Compound; Space group; Case; Theory; Result
Hf4FeNi; P4/mmm; -; HSE12; lowest ω_opt(Γ) (< 0 if imaginary) 55.08 cm^-1
Cd4CsAs3; P4/mmm, #123; -; r2SCAN; "lowest ω_opt(Γ) (< 0 if imaginary) 39.51 cm^-1; average κL at room temperature 0.952 W/(m·K); 300 K lattice thermal conductivity (LTC) transverse to the c axis 1.212 W/(m·K); κL along the c axis at room temperature 0.432 W/(m·K); orientation-averaged phonon thermal conductivity at room temperature for isotopically pure material 0.954 W/(m·K)"
SnLi2O3; Cmmm, #65; -; r2SCAN; lowest ω_opt(Γ) (< 0 if imaginary) 243.3 cm^-1
SrCa3O4; Cmmm, #65; -; r2SCAN; "lowest ω_opt(Γ) (< 0 if imaginary) 144.3 cm^-1; average κL at room temperature 10.76 W/(m·K); orientation-averaged phonon thermal conductivity at room temperature for isotopically pure material 10.86 W/(m·K)"
Zn5Se4Te; I-4m2, #119; -; HSE06; lowest ω_opt(Γ) (< 0 if imaginary) 48.25 cm^-1
AgCaP; P63/mmc, #194; -; PBEsol; "lowest ω_opt(Γ) (< 0 if imaginary) 23.82 cm^-1; average κL at room temperature 2.373 W/(m·K); 300 K lattice thermal conductivity (LTC) transverse to the c axis 2.551 W/(m·K); κL along the c axis at room temperature 2.016 W/(m·K); orientation-averaged phonon thermal conductivity at room temperature for isotopically pure material 2.384 W/(m·K)"
BiInK2Cl6; R3, #146; +1.12% shear strain between [11-20] and [0001]; r2SCAN; "lowest ω_opt(Γ) (< 0 if imaginary) 46.88 cm^-1; average ε∞ 3.388; polarization-averaged long-wavelength refractive index 1.841"
TlBa2SbO6; I4/m, #87; at 12 GPa; HSE12s+SOC; lowest ω_opt(Γ) (< 0 if imaginary) 57.00 cm^-1
KRbMg3GeP4; P2; -1.2% uniaxial strain along [001]; PET-MAD-S 1.6+D3(BJ) (machine-learned potential); lowest ω_opt(Γ) (< 0 if imaginary) 66.19 cm^-1
Pd4S; P-421c, #114; -; HSE06; lowest ω_opt(Γ) (< 0 if imaginary) 36.53 cm^-1
WVCN; P3m1, #156; -; PET-OMat-S (machine-learned potential); lowest ω_opt(Γ) (< 0 if imaginary) 229.7 cm^-1
CuCdBaAs2; I-4m2, #119; -; PET-OMAD-S (machine-learned potential); lowest ω_opt(Γ) (< 0 if imaginary) 44.54 cm^-1
PdCs2F3Cl; Amm2, #38; -; PET-MAD-S 1.6 (machine-learned potential); lowest ω_opt(Γ) (< 0 if imaginary) 54.39 cm^-1
Nb3C; Immm, #71; -; SevenNet-0 (machine-learned potential); lowest ω_opt(Γ) (< 0 if imaginary) 117.2 cm^-1
Ga5N2As3; I-4m2, #119; -; PET-OMat-S (machine-learned potential); lowest ω_opt(Γ) (< 0 if imaginary) 55.79 cm^-1
Mo2MgO4; Fd-3m, #227; -; PBEsol; lowest ω_opt(Γ) (< 0 if imaginary) -487.8 cm^-1